{"formula": "cubic NiSi2", "sg": "Fm-3m", "xc": "PBEsol + defect scattering theory", "remark": "not checked against measurements; the real crystal may never be dilute in its defects", "ρ_0 per at.% excess Si (dilute limit, Ni vacancies) [μΩ·cm]": 22.6}
{"formula": "NiSi", "sg": "Pnma", "xc": "PBEsol + defect scattering theory", "remark": "not checked against measurements; this defect holds the excess only above a site fraction of about 2e-02 at 400 °C", "residual resistivity per at.% excess Si in the dilute limit, with Si_Ni antisite defects [μΩ·cm]": 21.8}
{"formula": "orthorhombic TiSi", "sg": "Pnma", "xc": "PBEsol + defect scattering theory", "remark": "not checked against measurements; this defect holds the excess only above a site fraction of about 6e-11 at 400 °C; only the initial slope, as a whole at.% may add far less", "residual resistivity per at.% excess Si in the dilute limit, with Si_Ti antisite defects [μΩ·cm]": 74.9}
{"formula": "orthorhombic HfSi", "sg": "Pnma", "xc": "RPBE + defect scattering theory", "remark": "not checked against measurements; this defect holds the excess only below a site fraction of about 1e-08 at 400 °C; only the initial slope, as a whole at.% may add far less; spin-orbit coupling would change it", "ρ_0 per at.% excess Si (dilute limit, Hf vacancies) [μΩ·cm]": 175}
{"formula": "orthorhombic HfSi2", "sg": "Cmcm", "xc": "PBEsol + defect scattering theory", "remark": "not checked against measurements", "ρ_0 per at.% excess Si (dilute limit, Hf vacancies) [μΩ·cm]": 56.4}
{"formula": "tetragonal LaSi2", "sg": "I41/amd", "xc": "PBEsol + defect scattering theory", "remark": "not checked against measurements; this defect holds the excess only below a site fraction of about 8e-04 at 400 °C", "ρ_0 per at.% excess Si (dilute limit, La vacancies) [μΩ·cm]": 16.0}
{"formula": "ScSi", "sg": "Cmcm", "xc": "PBEsol + defect scattering theory", "remark": "not checked against measurements; this defect holds the excess only above a site fraction of about 5e-15 at 400 °C", "ρ_0 per at.% of excess Si, dilute limit, excess accommodated by off-center Si_Sc antisites [μΩ·cm]": 37.0}
{"formula": "LuSi", "sg": "Cmcm", "xc": "r2SCAN + defect scattering theory", "remark": "not checked against measurements; this defect holds the excess only above a site fraction of about 1e-10 at 400 °C", "ρ_0 per at.% of excess Si, dilute limit, excess accommodated by off-center Si_Lu antisites [μΩ·cm]": 44.7}
{"formula": "hexagonal TaSi2", "sg": "P6222", "xc": "PBEsol + defect scattering theory", "remark": "not checked against measurements", "ρ_0 per at.% excess Si (dilute limit, Ta vacancies) [μΩ·cm]": 102}